DFT results

We ran DFT-r2SCAN on an In atom (neighbours O at 2.05, 2.08, 2.13, 2.15 and 2.20 Å; nearest metal Zn at 2.98 Å; 3.14 Å from the defect) at an O vacancy holding one H (charge 0; as H on metal; the missing O was bonded to 1 In, 1 Ga and 2 Zn; nearest metals Zn at 2.0 Å, Zn at 2.0 Å, Ga at 2.5 Å, In at 2.6 Å and Ga at 3.3 Å) in glassy InGaZnO4 (remark: a learned potential made the glass; this form is never the stable one in HSE06) and found that its net s spin on the atom (in its PAW sphere) is 0.002 electrons, its net p spin on the atom (in its PAW sphere) is 0.002 electrons and its net d spin on the atom (in its PAW sphere) is 0.002 electrons.
We ran HSE06 on r2SCAN geometries on an O atom (neighbours Ga at 1.86 Å (which has 3 O), Ga at 1.88 Å (5 O), Ga at 1.96 Å (5 O); 3.44 Å from the defect) at an O vacancy holding one H (charge 0; as H on metal; the missing O was bonded to 3 Ga and 1 Zn; nearest metals Ga at 1.6 Å, Ga at 1.9 Å, Ga at 2.0 Å, Zn at 2.6 Å and Ga at 3.5 Å) in amorphous gallium zinc oxide with an atomic Ga:Zn ratio of 5:1 (remark: a learned potential made the glass; this form is never the stable one in HSE06) and found that its net s spin on the atom (in its PAW sphere) is 0.008 electrons and its net p spin on the atom (in its PAW sphere) is 0.043 electrons.